Calculated properties

PBE+D3(BJ) run on SSeW (P-3m1), +1.5% shear deformation between [1-100] and [11-20] finished: lowest optical phonon at the zone centre (negative if imaginary) = 27.58 cm⁻¹, mean electronic relative permittivity = 12.39, long-wavelength refractive index (mean over directions) = 3.521
DFT-PBEsol run on CTa (P6₃mc) finished: density = 11.64 g/cm³, mean distance to the nearest neighbour = 2.069 Å, lattice constant a = 3.403 Å, lattice constant c = 21.95 Å, mean distance from the Ta site to its 4 nearest neighbours = 2.076 Å; vs lab value: CTa (Fm-3m): density 14.3 g/cm³ (298 K)
GFN1-xTB (tight binding) run on zincblende Si₀.₅Ge₀.₅ (F-43m), uniaxially strained by -1% along [111] finished: lowest optical phonon at the zone centre (negative if imaginary) = 333.6 cm⁻¹
optB88-vdW run on Br₂Ge₃I₄ (P-3m1), (0001) biaxial strain, ε = -2% finished: volume = 34 Å³ per atom
EAM (force field) run on AlZr₂ (I4/mcm), (001) biaxial strain, ε = +1% (remark: doubtful: it relaxed to a cell whose proportions differ from the given one's by over 8%) finished: energy relative to the unstrained cell = 1.163 meV/atom, mean in-plane stress, positive in tension = 0.868 GPa
DFT-PBE run on IrNiSi2 (Pmn21) finished: volume = 14 Å³ per atom
DFT-PBEsol run on BiNa₂SbTe₄ (C2/m) finished: formation energy = -0.5 eV per atom
DFT-r2SCAN run on SnYZn (Imma), in the YZnPb lattice finished: calculated band gap = 0.0 eV
DFT-r2SCAN run on AlGa₅N₆ (R3), uniaxially strained by -0.5% along [0001] finished: lattice constant a = 5.502 Å, lattice constant c = 15.41 Å, density = 5.668 g/cm³, mean distance to the nearest neighbour = 1.921 Å, shortest distance from Ga to its first shell of neighbours = 1.940 Å, longest distance from Ga to its first shell of neighbours = 1.956 Å
mBJ run on LaYO3 (C2/m), -3% biaxial strain in the (001) plane finished: electron effective mass = 2.42 electron masses
SevenNet-0 (machine-learned potential) run on ordered In₀.₅Ga₀.₅AlO₃ (Cm) finished: volume = 11 Å³ per atom
DFT-PBEsol run on In3GaPAs3 (Pm), -2.4% biaxial strain in the (100) plane finished: volume = 25 Å³ per atom